Computed values

Task: estimate the DFT-r2SCAN result for Hf3TaSe6Te2 (space group P2/m, monoclinic) (remark: doubtful: it includes the strain energy of another functional's geometry).
Answer: formation energy -1.25 eV atom⁻¹